Simulation summary

[DFT (r2SCAN)] amorphous indium gallium zinc oxide with an atomic ratio of In:Ga:Zn = 2:3:1, O atom (bonded to 1 In, 1 Ga and 1 Zn; 3.29 Å from the defect) at interstitial H (charge -1; as H on metal; nearest metals Ga at 1.6 Å, Zn at 1.7 Å, Ga at 2.5 Å, Ga at 3.0 Å and In at 3.0 Å) (remark: not checked against measurements; a learned potential made the glass; usually not the lowest form at this charge; includes a lasting rearrangement of the glass; without the cell's charged background, about 0.2 eV higher per unit of positive charge; with the core hole its sign may differ): initial-state ΔBE(O 1s) vs. the O mean in the defect-free film = -0.62 eV, change in the atom's initial-state O 1s binding energy on introducing the defect = -0.05 eV
[HSE06-D3//r2SCAN+rVV10] SiH(NMe2)3 adsorbed on fluorinated monoclinic HfO2(001), with 7.6 bridging F per nm², coverage 0.95 per nm², intact (remark: not checked against measurements; partly dissociated, with a bond stretched by over 18%; one of several forms of this termination; the surface is metastable, as it has a lower form): adsorption energy E_ads (negative = exothermic) = -1.79 eV
[DFT (r2SCAN)] amorphous InGaZnO4 (cooled at 3 K/ps), In atom (neighbours O at 2.07, 2.16, 2.20 and 2.59 Å; nearest metal Zn at 3.30 Å; 2.13 Å from the defect) with the most spin in its sphere at an O vacancy holding two H (charge +1; as H2; the missing O was bonded to 1 In, 1 Ga and 1 Zn; nearest metals In at 2.1 Å, Zn at 2.4 Å, Zn at 2.9 Å, Ga at 3.0 Å and Ga at 3.2 Å) (remark: a learned potential made the glass; it may ionize in a larger cell; this form is never the stable one in HSE06): spin-up minus spin-down s-electron count in the atomic PAW sphere = 0.202 electrons, atomic p spin population (PAW sphere) = 0.076 electrons, d-orbital spin population in the atom's PAW sphere = 0.006 electrons
[PW6B95-D3(BJ)//ωB97X-D3(BJ)] gas-phase insertion reaction of SiF₂ with SiH₃N(CH₃)₂ giving CH₃N(CH₃)SiH₂SiHF₂: reaction enthalpy ΔHr (298 K) = -118.1 kJ mol⁻¹